* Al2GaN2As in P1, neutral vacancy on the Al sublattice (V(Al)) (next to 1 N), 24-atom host supercell, chemical potentials taken from the elemental phases: MS-PBEl (remark: doubtful: it includes the strain energy of another functional's geometry) formation energy 1.74 eV
* ordered In0.25Al0.75As0.5Sb0.5 in Cm, Hg at the In position (Hg(In)), substitution level 1/4: HSE06 computed widest gap near the Fermi level 0.947 eV, computed gap between filled and empty levels 0.000 eV
* ZnCu2Y in Pnma, (100) surface, 10.2 Å slab: MACE-MPA-0 (machine-learned potential) surface energy 1.26 J/m2
* Ta3CSe3, neutral vacancy on the Ta sublattice (V(Ta)) in a sheet, calculated in a cell of 28 atoms: PBEsol (remark: doubtful) work function 4.98 eV